DFT results

Formula & Case & Method & Remark & ΔE$_{form}$ (ref. CH$_{4}$(g) and H$_{2}$(g)) [eV] & Adsorption energy difference from the bare surface (positive if weaker) [eV] \\
\hline
Cp adsorbed on Rh(111) precovered with 3.0 I per nm² & 1.01 nm² cell & RPBE//rev-vdW-DF2 & the same calculation in rev-vdW-DF2 missed its lab check on clean surfaces & 5.82 & 0.27 \\